Simulation summary

compound, case, theory, remark, transition-state energy (relative to the free gas and the empty glass) [eV]
amorphous phase of ZrSiO4, "reaction Zr-O + H2O → Zr-OH + H-O of one molecule with one Zr-O bond, lowest identified by screening such bonds", rev-vdW-DF2 on r²SCAN+rVV10 geometries, "barely checked against measurements; a learned potential made the glass; probably about 0.2 eV too low, to judge by coupled cluster on molecules; the search is unsure in glasses with a metal; the attacked bond doesn't fully break", -0.81